Simulation summary

When P substituting for O (next to 2 Bi) in Bi6MoO12 (R-3) (1 in 24) is calculated with r2SCAN, the M_tot per cell is 1 μB and the largest atomic spin magnetic moment is 0.481 μB.

When a neutral Y vacancy (next to 6 Se) in Y2Tl2SSe3 (P3m1) (32-atom cell) is calculated with MGGAC (remark: doubtful), the M_tot per cell is 0.142 μB and the largest atomic spin magnetic moment is 0.018 μB.

When the neutral Ge vacancy in KNaGeO₃ (Pna2₁) (48-atom host supercell) is calculated with r2SCAN, the M_tot per cell is 2 μB and the largest atomic spin magnetic moment is 0.715 μB.

When the neutral P vacancy (site 1 of 2) in Cu₃P₂O₈ (R3) (26-atom host supercell) is calculated with r2SCAN (remark: not the ground state), the M_tot per cell is 7 μB and the largest atomic spin magnetic moment is 0.741 μB.

We ran AM05 on a Pb atom occupying a Mg lattice site in Mg₂C (dimagnesium carbide) (Fm-3m) (1-in-32 replacement) (remark: doubtful) and found that its M_tot per cell is 0.216 μB and its largest atomic spin magnetic moment is 0.020 μB.

When a neutral Ba-on-U antisite defect in Ba₂CaUO₆ (P2₁/c) (40-atom host supercell) is calculated with PBEsol+U+D3(BJ)-ATM, the M_tot per cell is 2.009 μB and the largest atomic spin magnetic moment is 0.334 μB.

When the neutral Ge vacancy (6-fold site) in Sn₃Ge₂SiN₈ (R3m) (56-atom host supercell) is calculated with r2SCAN (remark: doubtful: the moment doesn't fit the electron count, so bands are partly filled on this k-mesh), the M_tot per cell is 3.75 μB and the largest atomic spin magnetic moment is 0.550 μB.

We ran N12 on a neutral Ti-on-Al antisite defect in L21 TiMn₂Al (32-atom host supercell) (remark: doubtful) and found that its M_tot per cell is 22.14 μB.

When Al substituting for In in Ca2OsInO6 (P21/c) (1 in 4) is calculated with HSE06 (remark: not the ground state; doubtful: two programs disagree under PBEsol), the M_tot per cell is 12 μB.

We ran r2SCAN+rVV10 on a vanadium atom occupying a Mo lattice site in YMoN₃ (C2/c) (1-in-8 replacement) and found that its M_tot per cell is 1 μB and its largest atomic spin magnetic moment is 0.509 μB.

We ran r2SCAN on the neutral Se vacancy (site 1 of 2) in Ba₃SSe₂ (C2/c) (36-atom host supercell) (remark: doubtful: the moment doesn't fit the electron count, so bands are partly filled on this k-mesh) and found that its M_tot per cell is 0.906 μB and its largest atomic spin magnetic moment is 0.023 μB.

We ran r2SCAN on a S atom occupying an O lattice site (next to 1 Mg and 2 Ni) in Mg₂Ni₃O₈ (C2/m) (1-in-16 replacement) (remark: doubtful) and found that its M_tot per cell is 0.000 μB.

We ran r2SCAN on a S atom occupying a F lattice site in RaMoF₆ (R-3m) (1-in-18 replacement) and found that its M_tot per cell is 5 μB and its largest atomic spin magnetic moment is 1.247 μB.

We ran TM on the neutral P vacancy (site 1 of 4) in PbP₂O₆ (P2₁/c) (72-atom host supercell) and found that its M_tot per cell is 1 μB and its largest atomic spin magnetic moment is 0.442 μB.

When a Ni atom occupying an In lattice site in thortveitite-type indium germanate (1-in-6 replacement) is calculated with PBEsol, the M_tot per cell is 1 μB and the largest atomic spin magnetic moment is 0.759 μB.

We ran PBEsol on an Ag atom occupying a Sn lattice site in SrSnO₃ (strontium stannate) (Imma) (doped with 25% silver) (remark: doubtful) and found that its M_tot per cell is 0.166 μB and its largest atomic spin magnetic moment is 0.057 μB.

We ran mBEEF on a F atom occupying an O lattice site (site 7 of 9) in La₄LuScO₉ (Cm) (1-in-18 replacement) and found that its M_tot per cell is 0.999 μB and its largest atomic spin magnetic moment is 0.241 μB.

We ran r2SCAN+rVV10 on a neutral Al-on-As antisite defect (next to 1 Al, 1 Ga and 2 In) in In₂GaAl₃As₆ (P31m) (36-atom host supercell) (remark: doubtful) and found that its M_tot per cell is 0.250 μB and its largest atomic spin magnetic moment is 0.033 μB.

We ran r2SCAN on a Pb atom occupying a Cu lattice site in CuBC₄N₄ (copper(I) tetracyanoborate) (P-43m) (1-in-4 replacement) and found that its M_tot per cell is 1 μB and its largest atomic spin magnetic moment is 0.188 μB.

We ran optPBE-vdW on Pt substituting for Ni in ilmenite NiTiO3 (R-3) (1 in 8) (remark: not the ground state) and found that its M_tot per cell is 14 μB and its largest atomic spin magnetic moment is 1.521 μB.

When a Ru atom occupying a Nb lattice site in fergusonite lanthanum niobate (C2/c) (doped with 12.5% ruthenium) is calculated with r2SCAN, the M_tot per cell is 1 μB and the largest atomic spin magnetic moment is 0.540 μB.

When an Au atom occupying a Be lattice site in orthorhombic beryllium silicon nitride (1-in-8 replacement) is calculated with r2SCAN, the M_tot per cell is 1 μB and the largest atomic spin magnetic moment is 0.340 μB.

We ran PBEsol on a Se atom occupying an As lattice site in Cs₂NiAs₂ (C2/c) (1-in-12 replacement) and found that its M_tot per cell is 1 μB and its largest atomic spin magnetic moment is 0.209 μB.

We ran r2SCAN+rVV10 on a neutral O interstitial in NaRaIrH6 (F-43m) (36-atom cell) and found that its M_tot per cell is 2 μB and its largest atomic spin magnetic moment is 1.368 μB.

We ran LDA on Cl substituting for Ge in B20 RuGe (P213) (1 in 16) (remark: doubtful) and found that its M_tot per cell is 0.357 μB and its largest atomic spin magnetic moment is 0.045 μB.

We ran mTASK on a P atom occupying an O lattice site (6-fold site) in Ca₆SnO₈ (Fm-3m) (1-in-16 replacement) and found that its M_tot per cell is 1 μB and its largest atomic spin magnetic moment is 0.365 μB.

When an Au atom occupying a Ti lattice site (site 1 of 2) in La₄Ti₃O₁₂ (R-3) (1-in-6 replacement) is calculated with ωB97X, the M_tot per cell is 1 μB and the largest atomic spin magnetic moment is 0.383 μB.

We ran mBEEF on a Re atom occupying an In lattice site in corundum-type indium oxide (R-3c) (1-in-16 replacement) (remark: doubtful: the moment doesn't fit the electron count, so bands are partly filled on this k-mesh) and found that its M_tot per cell is 2.965 μB and its largest atomic spin magnetic moment is 2.420 μB.

When a N atom occupying an O lattice site (3-fold site) in ZnMn₂SnO₆ (R3) (1-in-24 replacement) is calculated with r2SCAN, the M_tot per cell is 31 μB and the largest atomic spin magnetic moment is 4.040 μB.

When Ge substituting for Al in Ga3AlSe3S (P63mc) (1 in 6) is calculated with TASK (remark: doubtful), the M_tot per cell is 0.125 μB and the largest atomic spin magnetic moment is 0.022 μB.

We ran HISS on a neutral F interstitial in 2H-AgNiO2 (P63/mmc) (32-atom cell) and found that its M_tot per cell is 9 μB.

When a Eu atom occupying a K lattice site in tetragonal potassium niobate (doped with 25% europium) is calculated with r2SCAN (remark: doubtful), the M_tot per cell is 6.335 μB and the largest atomic spin magnetic moment is 6.729 μB.